Calculated properties

When SiMe2(NMe2)2 adsorbed on fluorinated rutile SnO2(110), with 4.7 terminal F and 4.7 bridging F per nm² (coverage 0.78 per nm², intact) is calculated with r2SCAN+rVV10 (remark: the gap nearly closes, so it's sensitive to the cell and method), the shortest nonbonded distance from adsorbate H to surface F is 2.43 Å, the largest change in Si-N bond length on adsorption is 0.030 Å, the largest change in Si-C bond length on adsorption is -0.023 Å and the largest change in C-H bond length on adsorption is -0.010 Å.